Simulation summary

MgTaNb2S6 [P6322, hexagonal], non-spin-polarized; r²SCAN+rVV10; density: 5.22 g/cm³; cohesive energy: 5.64 eV/atom; states at Fermi level: 0.32 per eV per atom
AuAl2TiS5 [Pm, monoclinic]; r²SCAN+rVV10; density: 4.41 g/cm³; energy above competing phases: 44 meV/atom; cohesive energy: 4.67 eV/atom; states at Fermi level: 0.13 per eV per atom